Calculations on Rh on Si's site in 4H-SiC [P63mc] (4H polytype, charge -1, spin 1, on the hexagonal site of Si, about Cs symmetry, nucleus: C with 4 Si at 1.87 to 1.89 Å, 4.77 Å from the atom with the most spin, mean of 2 alike) with PBEsol on HSE06 geometries (remark: the ground state is unsure) yield a carbon-13 contact hyperfine coupling of 10.7 MHz, a dipolar ¹³C hyperfine coupling constant T (A∥ = a_iso + 2T) of 0.86 MHz and a net unpaired spin inside the atomic Voronoi polyhedron of 0.019 electrons. With PBEsol on HSE06 geometries, we obtain for Na at a substitutional site (Na(C)) in cubic diamond (C) (charge -2, spin 1/2, about C3v symmetry, nucleus: C with 4 C at 1.52 to 1.55 Å, 2.23 Å from the atom with the most spin, mean of 3 alike) (remark: not a gapped ground state in this method) a carbon-13 contact hyperfine coupling of 22.5 MHz, a dipolar ¹³C hyperfine coupling constant T (A∥ = a_iso + 2T) of 2.29 MHz and a net unpaired spin inside the atomic Voronoi polyhedron of 0.020 electrons. Calculations on a Si substitutional on Zr paired with a C substitutional on O (Si(Zr)–C(O)) in baddeleyite (O2Zr) (charge +3, spin 1/2, on the O site with 3 Zr at a mean 2.09 Å, about C1 symmetry, nucleus: C with 2 O at 1.33 to 1.37 Å, 1 Si at 1.85 Å and 1 Zr at 2.73 Å, part of the defect and with the most spin) with r2SCAN on HSE06 geometries (remark: in a test radical the isotropic part was over 25% off the all-electron value) yield a carbon-13 contact hyperfine coupling of 149 MHz and a dipolar ¹³C hyperfine coupling constant T (A∥ = a_iso + 2T) of 54.9 MHz. Calculations on C on O's site next to Si on Hf's site in HfZrO4 [Pc] (polar orthorhombic phase, Hf and Zr in alternate (001) planes, charge +1, spin 1/2, on the O site with 2 Hf and 1 Zr at a mean 2.11 Å, about C1 symmetry, nucleus: C with 1 O at 1.44 Å, 1 Si at 1.85 Å and 1 Zr at 2.45 Å, part of the defect and with the most spin) with PBEsol on HSE06 geometries yield a carbon-13 contact hyperfine coupling of 80.0 MHz, a dipolar ¹³C hyperfine coupling constant T (A∥ = a_iso + 2T) of 63.6 MHz and a net unpaired spin inside the atomic Voronoi polyhedron of 0.692 electrons.